When Li₂TaNbO₆ (space group No. 148) is calculated with GGA-PBEsol, the hole mass (harmonic mean over directions) is 1.671 m_e. We ran r²SCAN on a sheet of GaTe (+4% uniaxial strain in its plane, at right angles to a shortest lattice vector) and found that its hole mass (harmonic mean over directions) is 0.358 m_e. We ran GGA-PBEsol on Y₂TaNbO₈ (space group No. 5) (+2.4% biaxial strain in the (010) plane) (remark: doubtful) and found that its hole mass (harmonic mean over directions) is 1.737 m_e and its energy relative to the unstrained cell is 14.23 meV/atom. When Ba₂BiTaO₆ (space group No. 25) is calculated with GGA-PBE (remark: doubtful), the hole mass (harmonic mean over directions) is 1.036 m_e. We ran GGA-PBEsol on La₂ScAlO₆ (space group No. 123) (remark: doubtful) and found that its hole mass (harmonic mean over directions) is 0.915 m_e. When Sn3Ge3N8 (space group R-3m) (+1.5% biaxial strain in the (0001) plane) is calculated with GGA-PBEsol (remark: doubtful), the hole mass (harmonic mean over directions) is 1.108 m_e. We ran r²SCAN on SnGeSi₂O₈ (space group No. 143) (+1.6% biaxial strain in the (0001) plane) and found that its hole mass (harmonic mean over directions) is 2.613 m_e, its energy relative to the unstrained cell is 1.122 meV/atom and its mean in-plane stress, positive in tension is 0.913 GPa. We ran GGA-PBEsol on Pb₂ScNbO₆ (space group No. 38) and found that its hole mass (harmonic mean over directions) is 0.570 m_e.